First-principles data

plutonium oxyfluoride (PuOF) [P4/nmm, No. 129], (100) face, 7.8 Å film / r2SCAN+SOC / E$_{vac}$ − E$_{VBM}$ 2.03 eV
MgHg2Zn2Te5 [I-4m2] / DFT-HSE06 / enthalpy of formation -0.55 eV per atom
Na$_8$SbSe$_7$ [Cm, No. 8], middle pair / DFT-HSE06 / computed widest DOS gap near the Fermi level E$_F$ 0.489 eV / computed HOMO-LUMO gap 0.489 eV
Ru$_3$CoNi$_2$ [Cm, No. 8] / MACE-MPA-0 (machine-learned potential) / enthalpy of formation 0.13 eV per atom
Sc$_2$Zr$_2$Ag [I4/mmm, No. 139] / DFT-PBEsol / elastic constant C$_{33}$ 110.2 GPa / elastic constant C$_{44}$ 51.58 GPa / ν$_{VRH}$ 0.325 / longitudinal wave velocity of the polycrystalline aggregate 4.675 km s⁻¹ / polycrystalline shear wave velocity 2.380 km s⁻¹ / Debye temperature Θ$_D$ from the average sound velocity 286.9 K
zirconium vanadate (ZrV$_2$O$_7$) [Pa$\bar{3}$, No. 205], Zr-site Fe (Fe$_\text{Zr}$), 1 in 4 / DFT-r2SCAN / unit-cell parameter a 8.774 Å / mean dopant–neighbour distance over the 6 closest atoms 1.892 Å / volumetric strain based on volume per atom -4.634 %
Fe$_5$PtPdNi$_3$ [P4mm, No. 99] / PET-OMat-S (machine-learned potential) / B$_0$ 139 GPa
Sr$_2$CaPt$_4$Ga$_3$ [C222, No. 21], Pt-site Ni (Ni$_\text{Pt}$) (site 3 of 3), 1 in 12 / DFT-r2SCAN / substitutional energy 2.01 eV
Ni$_3$Sb$_2$As$_2$ [P2$_1$/c, No. 14] / DFT-r2SCAN / unit-cell parameter a 6.144 Å / unit cell dimension b 6.388 Å / cell length c 6.338 Å
Zr5Si4 [P63/mcm], Ge substituting for Si (13-fold site), 1 in 16 / DFT-r2SCAN / substitutional energy -0.09 eV
ε-HFeO2 [Pmn21], (100) surface, 8.3 Å film / DFT-r2SCAN / film thickness (nucleus to nucleus) 8.053 Å / closest atom–atom distance 0.991 Å
SrNiCuZn [R3m, No. 160], Ni-site Mn (Mn$_\text{Ni}$), 1 in 8 / DFT-r2SCAN / substitutional energy 0.61 eV
ordered LaCuGe$_{0.5}$Sn$_{0.5}$ [P$\bar{6}$m2, No. 187], Ge-site Ga (Ga$_\text{Ge}$), 1 in 4 / r2SCAN+SOC / electronic DOS in a window of about ±0.4 eV centered on the Fermi energy 0.442 states/eV per atom
VCu$_2$ [I4/mmm, No. 139] / DFT-r2SCAN / electronic DOS in a window of about ±0.2 eV centered on the Fermi energy 0.803 states/eV per atom / mean Fermi velocity ⟨v$_F$⟩ 4.159 10⁵ m/s
α-nickel molybdate [C2/m, No. 12], Ni-site Zn (Zn$_\text{Ni}$) (site 2 of 2), 1 in 4 / DFT-HSE06 / computed widest DOS gap near the Fermi level E$_F$ 4.009 eV / computed HOMO-LUMO gap 4.009 eV / total magnetic moment per cell 6 μB / maximum site-projected spin moment 1.721 μB; vs measured: undoped NiMoO4 (C2/m): band gap 2.2 eV
Pt$_3$Al$_2$ [P6$_3$/mmc, No. 194] / DFT-PBEsol / lowest zone-center optical phonon frequency (negative if imaginary) -37.40 cm^-1
RbVBr3 [P63/mmc] / DFT-r2SCAN / maximum site-projected spin moment 2.659 μB; vs measured: ordered moment 1.5 μB (hexagonal, for V, extrapolated to 0 K)
lithium titanium pyrophosphate (LiTiP$_2$O$_7$) [P2$_1$, No. 4], neutral missing Ti atom (v$_\text{Ti}$), 44-atom cell, from the pure elements / r2SCAN+rVV10 (remark: doubtful: a label or description may not fit the structure that was computed) / energy of formation 5.01 eV
CaMgIn [P31m, No. 157], neutral Ar interstitial (Ar$_\text{i}$), 27-atom cell, from the pure elements / DFT-PBEsol / energy of formation 3.44 eV
(001)-oriented CaMgGe surface [Pnma, No. 62], 12.4 Å film / HSEsol+SOC / computed bandgap energy 0.34 eV
Ba$_4$ZnAl [P4/mmm, No. 123], neutral Ar interstitial (Ar$_\text{i}$), 24-atom cell / DFT-r2SCAN / largest atomic shift in the host crystal 0.520 Å
BaIn$_2$Sb [P4mm, No. 99], In-site Ge (Ge$_\text{In}$), 1 in 16 / vdW-DF / electronic DOS in a window of about ±0.4 eV centered on the Fermi energy 0.333 states/eV per atom
K3BP2 [C2/c], neutral P vacancy, 24-atom cell / DFT-r2SCAN / total magnetic moment per cell 1 μB / maximum site-projected spin moment 0.151 μB
UPtGe [Imm2, No. 44] / DFT-PBEsol / magnetic moment per atom 0.62 μB/atom